Simulation summary

ordered Ge0.25Sn0.125Si0.625 (R3m) by RPBE (remark: doubtful: it includes the strain energy of another functional's geometry) → mixing energy relative to GeSi3 and GeSn3 in the R3m structure 71.03 meV per atom